{"formula": "ScNiSn", "sg": "F-43m, no. 216", "xc": "vdW-DF-cx", "remark": "doubtful: it includes the strain energy of another functional's geometry", "formation energy from the elements [eV per atom]": -0.66}
{"formula": "Sr₃Pd₂Sn₃", "sg": "C2/m, no. 12", "case": "(010)-oriented surface, 4.7-Å-thick slab", "xc": "r²SCAN", "vacuum work function [eV]": 3.06}
{"formula": "WCo2Al", "sg": "P4/mmm", "xc": "HSE03", "N(E) within ~0.4 eV of E_F [states/eV per atom]": 0.255}
{"formula": "Fe₂Pt₃Ni", "sg": "P4/mmm, no. 123", "case": "(110)-oriented surface, 7.6-Å-thick slab", "xc": "HSE", "remark": "doubtful: it includes the strain energy of another functional's geometry", "surface energy σ [J/m2]": 1.94}
{"formula": "Sc₂Co₃Pt", "sg": "P6₃/mmc, no. 194", "case": "neutral antisite Co on the Pt sublattice, 36-atom host supercell", "xc": "HISS", "N(E) within ~0.4 eV of E_F [states/eV per atom]": 0.350, "spin polarization P close to the Fermi level [%]": -12.28, "net spin magnetization integrated over the cell [μ_B]": 22.26, "highest spin moment of any atom [μ_B]": 1.861}
{"formula": "Heusler NbRu₂Al", "case": "Ag at the Al position, with 12.5% silver", "xc": "r²SCAN", "N(E) within ~0.4 eV of E_F [states/eV per atom]": 0.360}
{"formula": "Cu3Au-type MnPd₃", "case": "(111)-oriented surface, 11.1-Å-thick slab", "xc": "HISS", "net magnetic moment μ [μB per atom]": 1.36}
{"formula": "TaNbW₆", "sg": "Imm2, no. 44", "case": "(100)-oriented surface, 7.9-Å-thick slab", "xc": "r²SCAN+SOC", "N(E) within ~0.2 eV of E_F [states/eV per atom]": 0.857}
{"formula": "TiWRu₃Co₃", "sg": "P-4m2, no. 115", "case": "Mg at the Ti position, 1 out of 4", "xc": "r²SCAN", "lattice parameter a [Å]": 3.710, "lattice parameter c [Å]": 7.388, "average bond length at the dopant site (12 nearest neighbors) [Å]": 2.674, "relative variation of the volume per atom [%]": 0.226}
{"formula": "ZrNb₂C₃", "sg": "Immm, no. 71", "xc": "r²SCAN", "N(E) within ~0.2 eV of E_F [states/eV per atom]": 0.306}
{"formula": "AgIn2Te3I", "sg": "Cm", "case": "(010) surface, 11.1 Å film", "xc": "AM05", "E_vac − E_CBM [eV]": 4.08}
{"formula": "Hg₃STe₂", "sg": "I-4m2, no. 119", "xc": "GGA-PBEsol", "B_0 [GPa]": 47}
{"formula": "CaZnSn", "sg": "Pnma, no. 62", "case": "(001)-oriented surface, 15.9-Å-thick slab", "xc": "HSE", "remark": "doubtful: it includes the strain energy of another functional's geometry", "surface energy σ [J/m2]": 0.84}
{"formula": "V₄Cr", "sg": "R-3m, no. 166", "xc": "HSE", "N(E) within ~0.4 eV of E_F [states/eV per atom]": 0.989}
{"formula": "RbKPtTe₂", "sg": "Imm2, no. 44", "xc": "r²SCAN", "remark": "doubtful", "reciprocal of the direction-averaged inverse hole effective mass [mₑ]": 1.603}
{"formula": "AlIn4P3Sb2", "sg": "Imm2", "xc": "GGA-PBEsol", "formation energy from the elements [eV per atom]": -0.17}